Crystal	Case	Functional	Remark	Areal density of contacts from the film's Sc to the electrode's V [per nm²]	Shortest length of contacts from the film's Sc to the electrode's V [Å]	Mean length of contacts from the film's Sc to the electrode's V [Å]	Areal density of contacts from the film's Al to the electrode's V [per nm²]	Shortest length of contacts from the film's Al to the electrode's V [Å]	Mean length of contacts from the film's Al to the electrode's V [Å]
a shorted capacitor of wurtzite Al0.67Sc0.33N (0001) between VN(001) electrodes	8 cation planes thick, ordered alloy with zigzag chains of the rarer cation, rock-salt VN strained to fit the film, abrupt single-domain model, at the interface that the polarization points away from	r²SCAN+rVV10	not checked against measurements	12.1	2.90	3.16	14.5	3.00	3.13